{"compound": "AlF₃ in the amorphous phase", "system": "reaction Al(hfac)2* + F* → Al vacancy + AlF(hfac)2(g) at a top Al atom (originally bonded to 5 F), periodic surface cell, 1.39 nm² in area", "method": "RPBE//r²SCAN+rVV10", "remark": "not checked against measurements; crowded by its periodic images; one site of one small amorphous model", "energy change on desorption of the etch product [eV]": 0.87}
{"compound": "fluorinated α-Al₂O₃(0001) with 15.3 F/nm²", "system": "reaction AlCl2* + F* → Al vacancy + AlFCl2(g) at a top Al atom (originally bonded to 3 O and 3 F), periodic surface cell, 1.37 nm² in area", "method": "HSE06-D3(BJ)//r²SCAN+rVV10", "remark": "not checked against measurements; a state may be metastable", "energy change on desorption of the etch product [eV]": 2.85}
{"compound": "AgCl(100) surface", "system": "reaction Ag(CH3)* → Ag vacancy + Ag(CH3)(g) at a top Ag atom (originally bonded to 4 Cl), periodic surface cell, 1.81 nm² in area", "method": "HSE06-D3(BJ)//r²SCAN+rVV10", "remark": "not checked against measurements; includes a rearrangement of the surface; the whole slab distorted, so it may not be the real surface", "energy change on desorption of the etch product [eV]": 2.29}
{"compound": "amorphous GaF3", "system": "reaction Ga(CH3)* + 2 F* → Ga vacancy + GaF2(CH3)(g) at a top Ga atom (originally bonded to 5 F), 1.39 nm² cell", "method": "rev-vdW-DF2//r²SCAN+rVV10", "remark": "not checked against measurements; one site of one small amorphous model", "energy change on desorption of the etch product [eV]": 2.66}
{"compound": "chlorinated monoclinic HfO2(-111), with 9.2 Cl per nm²", "system": "reaction Hf(CH3)2* + 2 Cl* → Hf vacancy + HfCl2(CH3)2(g) at a top Hf atom (originally bonded to 4 O and 3 Cl), 1.31 nm² cell", "method": "ωB97M-V//r²SCAN+rVV10", "remark": "not checked against measurements; includes the strain of a crowded layer; may include a rearrangement of the surface", "energy change on desorption of the etch product [eV]": 1.84}
{"compound": "HfF₄(100) with a single extra HfF₄ formula unit", "system": "reaction Hf(py)* + 4 F* → HfF4(py)(g) (py = pyridine) at the added Hf atom (originally bonded to 6 F), periodic surface cell, 1.52 nm² in area", "method": "ωB97M-V//r²SCAN+rVV10", "remark": "not checked against measurements", "energy change on desorption of the etch product [eV]": 2.74}
{"compound": "fluorinated m-HfO₂(1̄11) with 18.3 F/nm²", "system": "reaction Hf(Me2amd)2* + 2 F* → Hf vacancy + HfF2(Me2amd)2(g) (Me2amd = N,N'-dimethylacetamidinate) at a top Hf atom (originally bonded to already come out onto the surface, 6.3 Å from its site, and has 6 F), restructured surface, 1.31 nm² supercell", "method": "HSE06-D3(BJ)//r²SCAN+rVV10", "remark": "not checked against measurements; includes a rearrangement of the surface; the surface has many rebuilt forms, and lower ones may exist; the surface is metastable, as it has a lower form", "energy change on desorption of the etch product [eV]": 4.14}
{"compound": "fluorinated anatase TiO₂(101) carrying 10.3 F/nm²", "system": "reaction TiCl4* → Ti vacancy + TiCl4(g) at a top Ti atom (originally bonded to 4 O and 2 F), periodic surface cell, 1.16 nm² in area", "method": "HSE06-D3(BJ)//r²SCAN+rVV10", "remark": "not checked against measurements; a state may be metastable", "energy change on desorption of the etch product [eV]": 2.30}
{"compound": "ZnF₂(110) surface", "system": "reaction Zn(C2H5)* + F* → Zn vacancy + ZnF(C2H5)(g) at a top Zn atom (originally bonded to 5 F), periodic surface cell, 1.65 nm² in area", "method": "RPBE//r²SCAN+rVV10", "remark": "not checked against measurements; a state may be metastable", "energy change on desorption of the etch product [eV]": 0.08}
{"compound": "5-fold site on the ScF₃(100) surface", "system": "reaction Sc(NH3)2* + 3 F* → Sc vacancy + ScF3(NH3)2(g) at a top Sc atom (originally bonded to 5 F), periodic surface cell, 1.62 nm² in area", "method": "RPBE//r²SCAN+rVV10", "remark": "not checked against measurements; a state may be metastable; the vacancy's form may be peculiar to r2SCAN+rVV10", "energy change on desorption of the etch product [eV]": 3.68}
{"compound": "LaF₃(0001) surface", "system": "reaction La(NMe2)* + 2 F* → La vacancy + LaF2(NMe2)(g) at a top La atom (originally bonded to 9 F), periodic surface cell, 1.33 nm² in area", "method": "RPBE//r²SCAN+rVV10", "remark": "not checked against measurements", "energy change on desorption of the etch product [eV]": 2.33}
{"compound": "CoCl2(10-14)", "system": "reaction Co(hfac)2* → Co vacancy + Co(hfac)2(g) at a top Co atom (originally bonded to 5 Cl), 1.49 nm² cell", "method": "RPBE//r²SCAN+rVV10", "remark": "not checked against measurements; another spin state is close in energy; crowded by its periodic images", "energy change on desorption of the etch product [eV]": -1.57}